Simulation summary

H-covered Si0.5Ge0.5(001)-2×1, strained to the lattice of Si (−2.0%), reaction BH3(g) + H* → BH2* + H2(g) (exchange with a surface group; the two bonds swap partners) at a surface Si atom, 2.36 nm² cell; r2SCAN+rVV10 (remark: not checked against measurements; one random arrangement of the alloy; other bonds change too); activation barrier (from an intermediate): 0.72 eV; transition-state energy (relative to the separated reactants): -0.12 eV; reverse barrier (from the adsorbed products): 0.03 eV; overall barrier (largest rise from any state to a later one, desorption included): 0.73 eV
Si(100)-(2×1):H with one H per dimer atom, reaction Si-H* + SiH4 → Si-SiH3* + H2, lateral cell area: 1.18 nm²; r2SCAN+rVV10 (remark: this method missed its lab check on barriers); activation barrier (from the adsorbed state): 2.47 eV; transition-state energy (relative to the separated reactants): 2.28 eV
NH₂/OH/NH-terminated amorphous Si₂N₂O (1.7, 3.4 and 3.4 groups/nm², respectively), reaction O-H* + Hf(NMe2)4 → O-Hf(NMe2)3* + HNMe2 (with further changes of bonds; Hf(NMe2)4 = tetrakis(dimethylamido)hafnium), lateral cell area: 1.18 nm²; HSE06-D3(BJ)//r2SCAN+rVV10 (remark: r2SCAN+rVV10 missed its lab check on barriers; crowded by its periodic images; its edge-sharing tetrahedra may be unusually reactive; one patch of a glass that a learned potential made; the adsorbed molecule has a nearly broken bond; the slab has a lower form); activation barrier (from the adsorbed state): 0.05 eV
bare W(110), reaction MoCl5 → MoCl4* + Cl* at a full inhibitor layer of butyltrihydroxysilane (bound by Si(nBu)(OH)3 → SiC4H11O3* + ½ H2; 5.4 per nm²), 1.48 nm² cell; optB88-vdW//r2SCAN+rVV10 (remark: not checked against measurements; from a constrained structure, not a true saddle; the adsorbed precursor is ionized, so this holds only at about one per cell; the inhibitors move aside, over an unknown barrier); activation barrier (from the adsorbed state): 5.84 eV
amorphous Si₃N₄ film surface with NH₂ and NH site densities of 4.3 and 4.3 nm⁻², respectively, reaction Mo(CO)6 → Mo(CO)5* + CO, lateral cell area: 1.16 nm²; r2SCAN+rVV10 (remark: this method missed its lab check on barriers; its edge-sharing tetrahedra may be unusually reactive; one patch of a glass that a learned potential made; the slab has a lower form); activation barrier (from the adsorbed state): 1.09 eV; transition-state energy (relative to the separated reactants): 0.54 eV
H-covered GaP(001)-2×2, reaction Mg(C5H5)2(g) + H* → MgC5H5* + C5H6(g) (exchange with a surface group; the molecule's C atom bonds to the surface group's H atom, and the rest of the molecule stays on the surface) at a surface P atom, one H on each dimer, 1.18 nm² cell; rev-vdW-DF2//r2SCAN+rVV10 (remark: not checked against measurements); activation barrier (from the adsorbed state): 0.98 eV; transition-state energy (relative to the separated reactants): 0.33 eV; reverse barrier (from the adsorbed products): 0.63 eV; overall barrier (largest rise from any state to a later one, desorption included): 0.98 eV
surface-fluorinated monoclinic HfO₂(1̄11) (F coverage: 18.3 atoms/nm²), ligand transfer F* + Al(CH3)3 → CH3* + AlF(CH3)2, which hands CH3 to a top Hf atom (originally bonded to 5 F and 3 O), lateral cell area of 1.31 nm²; rev-vdW-DF2//r2SCAN+rVV10 (remark: r2SCAN+rVV10 missed its lab check on barriers; a higher saddle may lie on the way; the starting site has a lower form; the surface is metastable, as it has a lower form); activation barrier (from the adsorbed state): 0.35 eV; transition-state energy (relative to the separated reactants): -0.26 eV; reverse barrier (from the adsorbed products): 0.93 eV; overall barrier (largest rise from any state to a later one, desorption included): 1.41 eV
vitreous InGaZnO₄, reaction Zn-O + H2O → Zn-OH + H-O of one molecule with one Zn-O bond, at the bond with the lowest TS energy found; r2SCAN+rVV10 (remark: barely checked against measurements; a learned potential made the glass; probably about 0.2 eV too low, to judge by coupled cluster on molecules; the search is unsure in glasses with a metal; the molecule may have easier ways to react; the attacked bond doesn't fully break; includes the molecule's move from another atom, where it may react more easily); activation barrier (from the molecule's lowest state beside the bond): 0.29 eV